Computed values

- V2MoGe2 (P4/mbm): LDA N(E) within ~0.4 eV of E_F 0.901 states/eV per atom
- Fe₆SiGe (P4/mmm): WC N(E) within ~0.4 eV of E_F 0.860 states/eV per atom, spin polarisation of the electronic states near the Fermi level 4.48 %, maximum local spin moment 2.575 μB
- rutile VO2 (P42/mnm), Ga substituting for V, 1 in 8: MGGAC N(E) within ~0.4 eV of E_F 0.315 states/eV per atom, spin polarisation of the electronic states near the Fermi level 99.70 %, net spin magnetic moment per cell 6.005 μB, maximum local spin moment 1.316 μB
- Al₂Pt₄HfSc (P6̄m2): PBEsol N(E) within ~0.4 eV of E_F 0.488 states/eV per atom
- Al₄Au₃MgCa₂ (C222), indium-for-aluminum substitution (site 1 of 3), 1 in 12: PBEsol (remark: doubtful: it relaxed to a cell whose proportions differ from the given one's by over 8%) N(E) within ~0.4 eV of E_F 0.498 states/eV per atom
- W₄NbZr (F4̄3m): MS1 N(E) within ~0.4 eV of E_F 0.586 states/eV per atom
- In₂Cu₉Ti (R3̄m): r2SCAN N(E) within ~0.4 eV of E_F 0.487 states/eV per atom
- Hf3Ta4C7 (C2/m), neutral Ta vacancy (site 2 of 2), 42-atom cell: r2SCAN+SOC N(E) within ~0.4 eV of E_F 0.196 states/eV per atom
- InTa₃B₂ (P6₃/mmc), hafnium-for-tantalum substitution (3-fold site), 1 in 18: WC N(E) within ~0.4 eV of E_F 0.298 states/eV per atom
- Sc8P3S4O (R-3m), Se substituting for P, 1 in 6: HISS N(E) within ~0.4 eV of E_F 0.326 states/eV per atom
- W4C3 (I4/mmm): SG4 N(E) within ~0.4 eV of E_F 0.398 states/eV per atom
- delta-hafnium nitride, platinum-for-hafnium substitution, 1 in 16: MS-PBEl N(E) within ~0.4 eV of E_F 0.285 states/eV per atom
- BiSn₂Au₃ (P2₁/m): r2SCAN N(E) within ~0.4 eV of E_F 0.413 states/eV per atom
- NbCs₂ClI₅ (I4mm), tellurium-for-chlorine substitution, 1 in 4: r2SCAN+SOC N(E) within ~0.4 eV of E_F 0.645 states/eV per atom
- Al₄RhEuSi₂ (P4/mmm), ruthenium-for-rhodium substitution, 1 in 4: HISS N(E) within ~0.4 eV of E_F 0.190 states/eV per atom, spin polarisation of the electronic states near the Fermi level 5.34 %, net spin magnetic moment per cell 27.91 μB, maximum local spin moment 6.940 μB
- AuSc₄SeS₂ (P2/m), neutral scandium vacancy (next to 1 Au, 3 S and 2 Se), 32-atom cell: HISS N(E) within ~0.4 eV of E_F 0.392 states/eV per atom